Sr2InRh3O8 (R3m), at 600 K by r2SCAN → lattice thermal conductivity (kL) 1.6 W/(m K), isotopically pure lattice thermal conductivity 1.6 W/(m K), κph with boundary scattering for 100 nm grains 1.5 W/(m K), lattice thermal diffusivity 0.58 mm²/s, volumetric heat capacity at constant volume 2.73 MJ/(m³ K), anharmonic phonon linewidth as a percentage of phonon frequency (weighted by heat capacity) 6.5